Calculated properties

Formula; Space group; Case; Functional; Remark; Incompressibility [GPa]
TaPt7; C2/m; -; SevenNet-l3i5 (machine-learned potential); -; 246
Fe4Pt5Ni; P4/mmm; -; PET-OMat-S (machine-learned potential); -; 182
CaLaGdCu6; P6_3/mmc; -; DFT-PBEsol; -; 73
CaSnC2O6; R-3; -; SevenNet-l3i5 (machine-learned potential); -; 62
C3Se8; P-1; -; PET-OMat-S+D3(BJ) (machine-learned potential); -; 17
Fe5Co2Ni; P4/mmm; -; MEAM (force field); -; 198
Ta3Rh3Cu4; P3m1; -; MACE-MPA-0 (machine-learned potential); -; 161
TaIrCoCu; F-43m; -; DFT (r2SCAN); -; 257
BeHg4Se3S2; Imm2; -; PET-OMat-S (machine-learned potential); -; 51
PbZrSe3; Pnma; -; PET-OMAD-S (machine-learned potential); -; 27
Zn2SnSiP4; I-4; -; DFT-PBEsol; -; 82
V5Mo4; P-3m1; -; PET-OMat-S (machine-learned potential); -; 211
Ca2LuPt7P3; I-4m2; -; DFT (r2SCAN); -; 159
PtNi2CuCo4; P4mm; -; MACE-MPA-0 (machine-learned potential); -; 198
C8H10INO; P-1; -; rVV10; -; 17
In2PAs; P3m1; -; PET-MAD-S 1.6 (machine-learned potential); -; 60
C13H9BrN2O2Te; P2_1/c; -; rVV10; -; 15
Sc2Hf2Pd9Pt3; C2/m; -; PET-OMat-S (machine-learned potential); -; 170
Sr2RuZnO6; C2/m; -; CHGNet 0.3.0 (machine-learned potential); -; 123
Sr2NI; R-3m; -; DFT-PBEsol; -; 47
TiSnPt10P2; I4/mmm; -; PET-MAD-S 1.6 (machine-learned potential); -; 194
Bi2InS4Cl; C2/m; -; DFT-PBEsol; -; 54
Ga2B2As3Sb; P3m1; -; DFT-PBEsol; -; 81
CS2; C2/c; -; HSE06+D3(BJ); -; 6
Au4AgGa; Cmmm; -; MACE-MPA-0 (machine-learned potential); -; 107
MgCd3SeTe3; R3m; -; PET-MAD-S 1.6+D3(BJ) (machine-learned potential); -; 42
Zr3NbSb2As2; P-6m2; -; SevenNet-0 (machine-learned potential); -; 96
CaAuCdGe2; I-4m2; -; MACE-MPA-0 (machine-learned potential); -; 63
InGa2AlSb4; P-42m; -; DFT (r2SCAN); -; 52
Fe5Ir; Amm2; -; SevenNet-0 (machine-learned potential); doubtful: it relaxed to a cell whose proportions differ from the given one's by over 8%; 161
Cu3Al; Pm-3m; with the lattice vectors of Ni3Al; EAM (force field); -; 72
ScMo5; C2/m; -; DFT (r2SCAN); -; 209